Simulation summary

monoclinic Ti₂VO₅ (C2/c)
functional: PBEsol+U, on the structure from r2SCAN+U
electronic permittivity: 11.86

NbO(AsO4) (P4/n)
functional: r²SCAN
electronic permittivity: 4.07
lowest optical vibration at Γ: 96 cm⁻¹
highest vibration at Γ, with the longitudinal shift: 1019 cm⁻¹